At the GFN1-xTB (tight binding) level, SnSi4C5 [P3m1] (+3% uniaxial strain along [11-20]) shows a hole effective mass (harmonic mean over directions) of 1.070 m_0, a strain energy of 10.80 meV/atom and a uniaxial stress (tension positive) of 9.769 GPa.
At the HSE06@PBE level, a two-dimensional (2D) nanosheet of GeSb2Se4 (remark: doubtful) shows an E_vac − E_VBM of 5.05 eV.
According to PET-MAD-S 1.6 (machine-learned potential), a two-dimensional (2D) nanosheet of SnNb2Se6 has an enthalpy of formation of -0.70 eV/atom.
At the WC level, Nb3MoCo12 [P4/mmm] shows an electronic DOS in a window of about ±0.4 eV centered on the Fermi energy of 1.016 states/eV per atom.
At the LDA level, L10 AuCu [P4/mmm] (remark: doubtful) shows an average band velocity magnitude at EF of 9.766 10⁵ m/s.
At the PBE+D3 level, tetragonal tin monoxide (under biaxial strain of +2.4% in the (001) plane) shows a calculated E_gap of 0.54 eV. Measurements on unstrained SnO (P4/nmm) find a band gap of 0.7 eV (indirect, optical absorption).
According to PET-OMat-S (machine-learned potential), TaSiC2 [P3m1] (under biaxial strain of +3% in the (0001) plane) has an atomic volume of 12.9 Å3/atom.
According to LDA, Zr3Ag4Ge2 [P-62m] (-1% biaxial strain in the (0001) plane) has an electronic DOS in a window of about ±0.2 eV centered on the Fermi energy of 0.387 states/eV per atom, a strain energy of 1.096 meV/atom and a direction-averaged in-plane stress σip (positive for tension) of -1.254 GPa.
According to GFN1-xTB (tight binding), W3MoS6Se2 [Imm2] (-2% biaxial strain in the (010) plane) has a strain energy of 9.864 meV/atom and a direction-averaged in-plane stress σip (positive for tension) of -4.654 GPa.
At the PBEsol level, ZnLa2O4 [I4/mmm] (strained +3.38% in shear between [110] and [001]) shows a me* of 0.60 m_0.
At the SevenNet-0 (machine-learned potential) level, TiPdGe [P-62m] (-1.5% biaxial strain in the (0001) plane, other dimensions held) shows a strain energy of 6.400 meV/atom and a direction-averaged in-plane stress σip (positive for tension) of -4.430 GPa.
At the GLLB-SC level, GeSi3 [Cm] (+1% [100] uniaxial strain) shows a me* of 0.29 m_0.